Simulation summary

Formula  Method  Remark  Result
a-Zr₅₃B₂₅Nb₂₂  r²SCAN  a learned potential made the glass; this method failed its lab check  total thermal conductivity κ_tot at 100 K 1.89 W/mK; total thermal conductivity κ_tot at 150 K 2.67 W/mK; total thermal conductivity κ_tot at 200 K 3.43 W/mK; total thermal conductivity κ_tot at 250 K 4.18 W/mK; total thermal conductivity κ_tot at 400 K 6.45 W/mK; total thermal conductivity κ_tot at 500 K 7.97 W/mK
non-crystalline N₄₀Si₃₆W₂₄  r²SCAN  a learned potential made the glass; the alloy has partly unmixed; this method failed its lab check  total thermal conductivity κ_tot at 600 K 1.89 W/mK
non-crystalline Mo₄₄B₄₀Ti₁₀W₆  r²SCAN  a learned potential made the glass; this method failed its lab check  total thermal conductivity κ_tot at 100 K 1.93 W/mK; total thermal conductivity κ_tot at 150 K 2.75 W/mK; total thermal conductivity κ_tot at 200 K 3.51 W/mK; total thermal conductivity κ_tot at 250 K 4.26 W/mK; total thermal conductivity κ_tot at 400 K 6.53 W/mK; total thermal conductivity κ_tot at 500 K 8.09 W/mK
a-Cu₇₁Zr₂₉  r²SCAN  a learned potential made the glass; this method failed its lab check  total thermal conductivity κ_tot at 600 K 9.98 W/mK